Calculated properties

We ran r²SCAN+rVV10 on a (001)-oriented ferroelectric PbTiO3 film (P4mm) sandwiched between short-circuited ruthenium-terminated RuAl(001) electrodes (17 cation planes thick, ending in PbO, CsCl-type RuAl strained to fit the film, abrupt single-domain model, at the interface that the polarization points away from) (remark: not checked against measurements; the electrode is strained by up to 8.0%) and found that its interfacial O–Ru contact density (O in the film, Ru in the electrode) is 6.6 per nm², its d_min(O_film–Ru_electrode) is 1.86 angstrom, its average O–Ru contact length (O in the film, Ru in the electrode) is 1.86 angstrom, its interfacial Pb–Ru contact density (Pb in the film, Ru in the electrode) is 6.6 per nm², its d_min(Pb_film–Ru_electrode) is 2.73 angstrom and its average Pb–Ru contact length (Pb in the film, Ru in the electrode) is 2.73 angstrom. When a (001)-oriented SrRuO3/P4mm-BaTiO3/SrRuO3 heterostructure with RuO2-terminated electrodes under short-circuit boundary conditions (17 cation planes thick, ending in BaO, cubic perovskite SrRuO3 strained to fit the film, abrupt single-domain model, with La in place of all the outermost cations at its top interface, polarized away from the top interface, at the interface that the polarization points toward) is calculated with r²SCAN+rVV10 (remark: not checked against measurements), the interfacial O–Ru contact density (O in the film, Ru in the electrode) is 6.4 per nm², the d_min(O_film–Ru_electrode) is 2.08 angstrom, the average O–Ru contact length (O in the film, Ru in the electrode) is 2.08 angstrom, the interfacial Ba–O contact density (Ba in the film, O in the electrode) is 25.4 per nm², the d_min(Ba_film–O_electrode) is 2.78 angstrom and the average Ba–O contact length (Ba in the film, O in the electrode) is 2.78 angstrom. When an orthorhombic (Pca2_1) Hf0.5Zr0.5O2(111) ferroelectric capacitor with Ru(0001) electrodes at zero bias (6 cation planes thick, ordered alloy, hcp Ru strained to fit the film, abrupt single-domain model, polarization counted from cubic fluorite, with 1/2 O removed for each outermost cation at its top interface, polarized away from the top interface, at the interface that the polarization points away from) is calculated with r²SCAN+rVV10 (remark: not checked against measurements), the interfacial O–Ru contact density (O in the film, Ru in the electrode) is 6.6 per nm², the d_min(O_film–Ru_electrode) is 2.08 angstrom, the average O–Ru contact length (O in the film, Ru in the electrode) is 2.20 angstrom, the interfacial Zr–Ru contact density (Zr in the film, Ru in the electrode) is 19.9 per nm², the d_min(Zr_film–Ru_electrode) is 2.75 angstrom and the average Zr–Ru contact length (Zr in the film, Ru in the electrode) is 3.29 angstrom. We ran r²SCAN+rVV10 on a Ru(0001)/m-ZrO2(001) (P21/c)/Ru(0001) capacitor under short-circuit boundary conditions (8 cation planes thick, clamped to the polar phase's lattice, twofold axis a along the polar phase's long axis, hcp Ru strained to fit the film, abrupt single-domain model, at the narrower of its two interfaces) (remark: not checked against measurements; the electrode is strained by up to 5.5%) and found that its interfacial O–Ru contact density (O in the film, Ru in the electrode) is 11.3 per nm², its d_min(O_film–Ru_electrode) is 2.11 angstrom, its average O–Ru contact length (O in the film, Ru in the electrode) is 2.18 angstrom, its interfacial Zr–Ru contact density (Zr in the film, Ru in the electrode) is 27.5 per nm², its d_min(Zr_film–Ru_electrode) is 2.89 angstrom and its average Zr–Ru contact length (Zr in the film, Ru in the electrode) is 3.34 angstrom. We ran r²SCAN+rVV10 on a shorted MIM structure of (001)-oriented P4mm BaTiO3 with (110)-oriented, oxygen-terminated RuO2 plates (11 cation planes thick, ending in BaO, rutile RuO2 strained to fit the film, single domain, at the interface that the polarization points toward) (remark: not checked against measurements; an interface reacted) and found that its interfacial O–Ru contact density (O in the film, Ru in the electrode) is 1.3 per nm², its d_min(O_film–Ru_electrode) is 1.93 angstrom, its average O–Ru contact length (O in the film, Ru in the electrode) is 1.93 angstrom, its interfacial Ba–O contact density (Ba in the film, O in the electrode) is 11.4 per nm², its d_min(Ba_film–O_electrode) is 2.57 angstrom and its average Ba–O contact length (Ba in the film, O in the electrode) is 2.85 angstrom. When a (001)-oriented ferroelectric BaTiO3 film (P4mm) sandwiched between short-circuited ruthenium-terminated RuAl(001) electrodes (16 cation planes thick, ending in TiO2 below and BaO above, CsCl-type RuAl strained to fit the film, abrupt single-domain model, polarized away from the top interface, at the interface that the polarization points toward) is calculated with r²SCAN+rVV10 (remark: not checked against measurements; the electrode is strained by up to 5.9%), the interfacial O–Ru contact density (O in the film, Ru in the electrode) is 12.7 per nm², the d_min(O_film–Ru_electrode) is 2.06 angstrom, the average O–Ru contact length (O in the film, Ru in the electrode) is 2.07 angstrom, the interfacial Ti–Ru contact density (Ti in the film, Ru in the electrode) is 25.4 per nm², the d_min(Ti_film–Ru_electrode) is 2.76 angstrom and the average Ti–Ru contact length (Ti in the film, Ru in the electrode) is 2.76 angstrom. When the RuO2/o-Hf0.5Zr0.5O2/RuO2 stack in short circuit ((001)-oriented Pca2_1 film, O-terminated (100) electrodes) (8 cation planes thick, ordered alloy, rutile RuO2 strained to fit the film, abrupt single-domain model, polarization counted from cubic fluorite, at the interface that the polarization points away from) is calculated with r²SCAN+rVV10 (remark: not checked against measurements; the film became distorted at an interface; the film reconstructed here), the interfacial O–Ru contact density (O in the film, Ru in the electrode) is 7.6 per nm², the d_min(O_film–Ru_electrode) is 1.83 angstrom, the average O–Ru contact length (O in the film, Ru in the electrode) is 1.93 angstrom, the interfacial Hf–O contact density (Hf in the film, O in the electrode) is 6.3 per nm², the d_min(Hf_film–O_electrode) is 2.10 angstrom and the average Hf–O contact length (Hf in the film, O in the electrode) is 2.35 angstrom. We ran r²SCAN+rVV10 on an orthorhombic (Pca2_1) HfO2(111) ferroelectric capacitor with Ru(0001) electrodes at zero bias (4 cation planes thick, hcp Ru strained to fit the film, abrupt single-domain model, polarization counted from cubic fluorite, at the interface that the polarization points away from) (remark: not checked against measurements) and found that its interfacial O–Ru contact density (O in the film, Ru in the electrode) is 11.1 per nm², its d_min(O_film–Ru_electrode) is 1.98 angstrom, its average O–Ru contact length (O in the film, Ru in the electrode) is 2.20 angstrom, its interfacial Hf–Ru contact density (Hf in the film, Ru in the electrode) is 33.4 per nm², its d_min(Hf_film–Ru_electrode) is 2.98 angstrom and its average Hf–Ru contact length (Hf in the film, Ru in the electrode) is 3.44 angstrom. When a (001)-oriented SrRuO3/P4mm-PbTiO3/SrRuO3 heterostructure with RuO2-terminated electrodes under short-circuit boundary conditions (17 cation planes thick, ending in PbO, cubic perovskite SrRuO3 strained to fit the film, abrupt single-domain model, at the interface that the polarization points toward) is calculated with r²SCAN+rVV10 (remark: not checked against measurements), the interfacial O–Ru contact density (O in the film, Ru in the electrode) is 6.6 per nm², the d_min(O_film–Ru_electrode) is 2.11 angstrom, the average O–Ru contact length (O in the film, Ru in the electrode) is 2.11 angstrom, the interfacial Pb–Ru contact density (Pb in the film, Ru in the electrode) is 26.6 per nm², the d_min(Pb_film–Ru_electrode) is 3.27 angstrom and the average Pb–Ru contact length (Pb in the film, Ru in the electrode) is 3.27 angstrom.